Computed values

Calculations on a Zn atom (bonded to 4 O; 3.64 Å from the defect) at an O vacancy holding one H (charge -1; as H on metal; the missing O was bonded to 2 In and 1 Zn; nearest metals In at 1.8 Å, In at 1.8 Å, Zn at 2.0 Å, Ga at 3.0 Å and Ga at 3.4 Å) in amorphous InGaZnO4 (cooled at 3 K/ps) with HSE06 on r2SCAN geometries (remark: such values missed their lab check; a learned potential made the glass; metals trap two of the electrons, and in HSE06 such forms are almost never as stable as charge +1) yield a ⁶⁷Zn NMR quadrupolar coupling parameter C_Q of 31.1 MHz.

With r2SCAN, we obtain for a Zn atom (bonded to 4 O; 3.80 Å from the defect) at an O vacancy holding one H (charge -1; as H on metal; the missing O was bonded to 1 Ga and 2 Zn; nearest metals Ga at 1.9 Å, Zn at 2.0 Å, Zn at 2.5 Å, Zn at 3.5 Å and Zn at 3.6 Å) in a-In–Ga–Zn–O with cation ratio In:Ga:Zn = 1:1:4 (remark: such values missed their lab check; a learned potential made the glass; metals trap two of the electrons, and in HSE06 such forms are almost never as stable as charge +1; includes a lasting rearrangement of the glass) a ⁶⁷Zn NMR quadrupolar coupling parameter C_Q of -22.4 MHz and an asymmetry parameter η of the electric field gradient tensor of 0.75.

Calculations on a Zn atom (bonded to 4 O; 3.50 Å from the defect) at an O vacancy (charge 0; the missing O was bonded to 2 In and 2 Zn; nearest metals Zn at 2.1 Å, In at 2.3 Å, Zn at 2.3 Å, In at 2.5 Å and Zn at 2.9 Å) in amorphous In-Ga-Zn oxide (In:Ga:Zn = 5:1:6) with r2SCAN (remark: such values missed their lab check; a learned potential made the glass; it may ionize in a larger cell) yield a ⁶⁷Zn NMR quadrupolar coupling parameter C_Q of 23.7 MHz and an asymmetry parameter η of the electric field gradient tensor of 0.63.

Calculations on a Zn atom (bonded to 4 O; 3.35 Å from the defect) at interstitial H (charge -1; as H on metal; nearest metals Ga at 1.5 Å, Zn at 2.6 Å, Ga at 3.0 Å, Ga at 3.0 Å and Ga at 3.1 Å) in a-In–Ga–Zn–O with cation ratio In:Ga:Zn = 1:3:2 with LAK on r2SCAN geometries (remark: such values missed their lab check; a learned potential made the glass; usually not the lowest form at this charge) yield a ⁶⁷Zn NMR quadrupolar coupling parameter C_Q of 21.7 MHz.

With LAK on r2SCAN geometries, we obtain for a Zn atom (bonded to 4 O at 1.93 to 1.97 Å) in amorphous In-Zn oxide (In:Zn = 1:3) (defect-free, quenched sample 1) (remark: such values missed their lab check; a learned potential made the glass) a ⁶⁷Zn NMR quadrupolar coupling parameter C_Q of -11.8 MHz.

Calculations on a Zn atom (bonded to 4 O; to 5 O without the defect; 3.95 Å from the defect) at interstitial H (charge -1; as a hydroxyl; nearest metals Ga at 2.4 Å, Zn at 2.4 Å, Zn at 2.7 Å, Zn at 3.1 Å and Zn at 3.2 Å) in amorphous Ga-Zn oxide (Ga:Zn = 1:1) with LAK on r2SCAN geometries (remark: such values missed their lab check; a learned potential made the glass; metals trap two of the electrons, and in HSE06 such forms are almost never as stable as charge +1; includes a lasting rearrangement of the glass; the sign means little, as η is near 1) yield a ⁶⁷Zn NMR quadrupolar coupling parameter C_Q of 22.1 MHz.

With r2SCAN, we obtain for a Zn atom (bonded to 4 O and 1 H; to 4 O without the defect; 1.79 Å from the defect) at interstitial H (charge -1; as H on metal; nearest metals Zn at 1.6 Å, Zn at 1.8 Å, Ga at 2.8 Å, Ga at 2.9 Å and Ga at 3.1 Å) in a-Ga-Zn-O (cation ratio Ga:Zn = 1:2) (remark: such values missed their lab check; a learned potential made the glass; usually not the lowest form at this charge) a ⁶⁷Zn NMR quadrupolar coupling parameter C_Q of 10.3 MHz and an asymmetry parameter η of the electric field gradient tensor of 0.35.

Calculations on a Zn atom (bonded to 4 O; 3.92 Å from the defect) at interstitial H (charge -1; as a hydroxyl; nearest metals Ga at 2.3 Å, Zn at 2.5 Å, In at 2.7 Å, In at 2.8 Å and Zn at 2.8 Å) in a-In–Ga–Zn–O with cation ratio In:Ga:Zn = 2:1:1 with LAK on r2SCAN geometries (remark: such values missed their lab check; a learned potential made the glass; it may ionize in a larger cell; metals trap two of the electrons, and in HSE06 such forms are almost never as stable as charge +1; includes a lasting rearrangement of the glass) yield a ⁶⁷Zn NMR quadrupolar coupling parameter C_Q of -12.6 MHz.